DFT results

Calculations on Cu migration by the vacancy mechanism in Ta2AlC [P63/mmc] (on Al's site, paired with a vacancy of Al) with HSE06 on r2SCAN geometries (remark: not checked against measurements; a hybrid on so coarse a k-mesh is unreliable in a metal; activation energies built on it missed their lab check) yield an Em in the (001) plane of 0.71 eV. Calculations on the Rh adatom on fcc Rh(100) (in a larger cell of 175 sites, ideal cut) with DFT-PBEsol (remark: the same calculation in r2SCAN missed its lab check) yield a barrier height for migration of 1.00 eV.